DFT results

optB88-vdW//r²SCAN+rVV10 run on amorphous SiO2 surface with an OH density of 4.1 nm⁻², reaction O-H* + Mo(NMe2)4 → O-Mo(NMe2)3* + HNMe2 (Mo(NMe2)4 = tetrakis(dimethylamido)molybdenum), simulation cell cross-section 1.45 nm² (remark: not checked against measurements; one patch of a glass that a learned potential made; the slab has a lower form) finished: net reaction energy with reactants and products at infinite separation = -1.35 eV